HSE06 predicts that Ta5Si (space group R-3m) (remark: doubtful: the cells may differ in a second way, such as a distortion that only some of them made, so their differences needn't come from the stated change; without LO-TO splitting) has a highest zone-center phonon frequency of 505 cm-1. PBEsol gives tetragonal Cs₂BaMgI₂Br₄ (space group I4/mmm, #139) a formation energy of -1.85 eV/atom. PBEsol predicts that Ba2BiSbO5 (space group P21) has a computed band gap of 1.83 eV. r2SCAN predicts that trigonal BaLaAu₂Sn₂ (space group P-3m1, #164) (+1% uniaxial deformation along [0001]) has a lattice constant a of 4.812 Å, a lattice constant c of 8.695 Å, a density of 8.642 g/cm³, a mean distance to the nearest neighbour of 3.021 Å, a shortest distance from Ba to its first shell of neighbours of 3.685 Å and a longest distance from Ba to its first shell of neighbours of 4.347 Å. EAM (force field) gives cubic NiAu₇ (space group Fm-3m, #225) a bulk modulus of 169 GPa. r2SCAN gives trigonal RbPtO₆Cl (space group P312, #149) (+1% strain along [0001], no Poisson relaxation) a static dielectric constant of 8.5. BEEF-vdW gives hexagonal Sc₃AuZn₃Si₂ (space group P-62m, #189) a density of states within about 0.2 eV of the Fermi level of 0.277 states/eV per atom. HSE06 gives SiSe2 (space group I-42d) (at 1.5 GPa) a computed band gap of 3.30 eV. Experimentally, SiSe2 (phase not stated) at ambient pressure has a band gap of 2.4 eV. r2SCAN predicts that monoclinic PbCd₃Se₂S₂ (space group C2, #5) (shear strain of +4.5% between the [001] and [010] directions) has an energy relative to the unstrained cell of 2.078 meV/atom and a shear stress of 0.520 GPa. PBEsol gives GaAs (space group P63/mmc) a bulk modulus of 80 GPa. Experiment gives GaAs (zincblende, F-43m) a bulk modulus of 74.8 GPa. r²SCAN-L gives trigonal BaCdBiH (space group P3m1, #156) a formation energy of -0.62 eV/atom. r2SCAN predicts that CsPdBr3 (space group C2/m) (+4.5% biaxial strain in the (100) plane, other dimensions held) has a lowest optical phonon at the zone centre (negative if imaginary) of 11.52 cm⁻¹, a mean electronic relative permittivity of 3.186 and a long-wavelength refractive index (mean over directions) of 1.785.